First-principles data

Compound & Case & Method & Remark & Bond length O-Zn [Å] & Bond length O-W (to the adsorbate) [Å] \\
\hline
hydroxylated hexagonal (wurtzite) ZnO(10-10) with terminal OH at 3.0, bridging OH at 3.0 and H2O at 3.0 per nm² & surface O atom (bonded to Zn, and to W of the adsorbate; 0.2 Å above the adsorbate-free surface's top heavy atom) beside the adsorbed product of the step O-H* + WF6 → O-WF5* + HF, θ = 0.75 nm⁻² & r2SCAN+rVV10 & the product may have lower forms & 1.95 & 1.76 \\